| Formula | Space group | System | Functional | Remark | Result |
|---|---|---|---|---|---|
| intermetallic BaIn3Bi(100) slab | I4mm | 4.9 Å thick film | DFT-PBEsol | - | mean distance to the closest neighbouring atom 3.115 Å; shortest interatomic distance 2.901 Å |
| YSc5Ga2N8 | Cm | Si substituting for Ga (6-fold site), 1 in 6 | hybrid DFT (HSE06) | - | calculated maximum bandgap in the neighbourhood of the Fermi energy 1.588 eV; calculated E_gap (HOMO-LUMO) 0.000 eV |
| intermetallic Mg5Rh2Pt | Pbam | Rh(Pt)⁰ center, 32-atom supercell | DFT (r2SCAN) | - | average outward displacement of the defect's nearest neighbors -0.023 Å; maximum host-atom displacement 0.034 Å |
| ZrMoHfTaC2N2 | C2/m | - | PET-MAD-S 1.6 (machine-learned potential) | - | VRH shear modulus G 134.7 GPa; VRH Young's modulus 341.4 GPa; highest zone-center phonon frequency of the computed cell 634.9 cm-1; VRH Poisson's ratio 0.268; polycrystalline longitudinal sound velocity 6.246 km/s; transverse elastic wave velocity in the polycrystal 3.518 km/s |
| cesium bismuth oxide (Cs2Bi2O5) | P1 | - | evGW0@r2SCAN | - | calculated electronic band gap 3.09 eV |
| calcium zinc cadmium silicide (Ca8ZnCd3Si4) | Pm-3m | - | hybrid DFT (HSE06) | - | calculated electronic band gap 0.00 eV |
| zirconium zinc nitride (Zr3Zn3N) | Fd-3m | Ga(Zn) center (12-fold site), sublattice concentration 1/12 | DFT (r2SCAN) | - | a-axis lattice constant 12.09 Å; doped-site bond distance d_avg, averaged over the 12 nearest neighbours 2.853 Å; volumetric strain based on volume per atom 0.201 % |
| ScNi2Ge3 | Fmmm | Co substituting for Ni (5-fold site), 1 in 8 | hybrid DFT (HSE06) | - | density of electronic states g(E) within roughly 0.4 eV on either side of the Fermi level 0.387 states/eV per atom |
| 4M-YSeF | - | I(Se) center (site 4 of 4), sublattice concentration 1/16 | r2SCAN+rVV10 | - | substitutional energy 1.78 eV |
| cesium potassium chloride (CsK2Cl3) | Immm | (010) facet, 6.6 Å thick film | HSE12 | - | EA 0.84 eV |
| Y2O2BrI | P4mm | Te(Br) center, sublattice concentration 1/4 | GW (G₀W₀@HSE06) | - | calculated maximum bandgap in the neighbourhood of the Fermi energy 2.713 eV; calculated E_gap (HOMO-LUMO) 1.725 eV |
| uranium cobalt silicide (U2Co3Si) | P63/mmc | - | PBEsol+SOC | - | density of electronic states g(E) within roughly 0.4 eV on either side of the Fermi level 1.611 states/eV per atom; highest spin moment of any atom 0.129 μ_B; maximum absolute local orbital moment 0.067 μ_B |
| intermetallic EuGa4(100) slab | I4/mmm | 8.6 Å thick film | hybrid DFT (HSE06) | - | calculated electronic band gap 0.00 eV |
| TaGeSb | - | (100) film, about 7 Å thick (on the ordered crystal's own axes) | hybrid DFT (HSE06) | - | density of electronic states g(E) within roughly 0.2 eV on either side of the Fermi level 0.635 states/eV per atom |
| La3ZnIn2 | P-3m1 | (10-10) surface, 9.4 Å film | r2SCAN+SOC | doubtful: it includes the strain energy of another functional's geometry | specific surface energy 0.85 J m⁻² |
| sodium chromium selenide (NaCrSe2) | R3m | - | PBEsol+DMFT | - | largest lasting magnetic moment of any d shell in the paramagnetic regime 3.236 μ_B; maximum instantaneous local moment of a d shell 3.431 μ_B |
| Bi2In2STe5 | P2/m | - | HSE12s | - | calculated electronic band gap 0.00 eV |
| SrBiBS4 | C2/m | - | PBEsol+D3(BJ) | - | calculated electronic band gap 1.73 eV |
| Y2MnSe2S2 | Imma | - | DFT (r2SCAN) | doubtful: it includes the strain energy of another functional's geometry | excess enthalpy over a mechanical mixture of Fd-3m Y2MnS4 and Fd-3m Y2MnSe4 5.504 meV atom⁻¹ |
| titanium manganese selenide (Ti4MnSe8) | I-4m2 | V(Ti)⁰ center, 26-atom cell, μi = μi(pure element) | PET-OMat-S (machine-learned potential) | - | defect formation energy 3.21 eV |
| HfCo6Ga5 | Cmmm | (010) surface, 6.1 Å film | PET-OMat-S (machine-learned potential) | - | specific surface energy 1.43 J m⁻² |
| diamond (C) | - | Se(C) center, sublattice concentration 1/54 | WC | doubtful | reflectivity R(λ = 589 nm) 4.657 %; refractive index at 589 nm 1.348; extinction coefficient k at 589 nm 0.377; refractive index at 193 nm 2.995; extinction coefficient k at 193 nm 0.516 |
| potassium nickel oxide (K2NiO2) | - | film, in (110) orientation,, thickness ~11 Å, Mn replacing the outermost Ni atoms | DFT (r2SCAN) | - | valence band maximum below the vacuum level 3.17 eV |
| hafnium molybdenum nitride (HfMoN) | P4/nmm | C(N) center, sublattice concentration 1/8 | hybrid DFT (HSE06) | - | substitutional energy 1.72 eV |
| Nb8As3P5 | Pmm2 | - | r2SCAN-L | doubtful: it includes the strain energy of another functional's geometry | formation energy from the elements -0.90 eV atom⁻¹ |
| InBN2(110) slab | I-42d | 9.5 Å thick film | MGGAC | - | valence band maximum below the vacuum level 5.21 eV |
| intermetallic YbCr4Al8 | I4/mmm | Co(Cr) center, 12.5% Co-doped | DFT (r2SCAN) | doubtful; 4f moments left out | density of electronic states g(E) within roughly 0.4 eV on either side of the Fermi level 0.495 states/eV per atom; spin polarization ratio near the Fermi energy -2.70 %; total spin moment per cell 4.049 μ_B; highest spin moment of any atom 2.751 μ_B |
| Sb4Te4SeS3 | P1 | - | DFT-PBEsol | - | D_calc 5.732 g/cm3; mean distance to the closest neighbouring atom 2.587 Å; a-axis lattice constant 7.338 Å; b 7.496 Å; c 7.712 Å; average bond length from Se to its 3 closest atoms 2.790 Å |
| CuIn2Se3Cl(010) slab | Cm | 4.1 Å thick film | DFT (r2SCAN) | - | valence band maximum below the vacuum level 5.46 eV |
| lithium thallium chloride (LiTlCl4) | C2/m | - | r2SCAN+D3(BJ) | - | average electron effective mass 0.53 m_e |
| Ga5AlP4As2 | Cm | V(As)⁰ center, 36-atom supercell | hybrid DFT (HSE06) | - | calculated maximum bandgap in the neighbourhood of the Fermi energy 0.975 eV; calculated E_gap (HOMO-LUMO) 0.000 eV |
| intermetallic Fe5PtPd2Ni2 | P4mm | - | DFT (r2SCAN) | - | density of electronic states g(E) within roughly 0.4 eV on either side of the Fermi level 0.678 states/eV per atom; spin polarization ratio near the Fermi energy -59.78 %; highest spin moment of any atom 3.228 μ_B |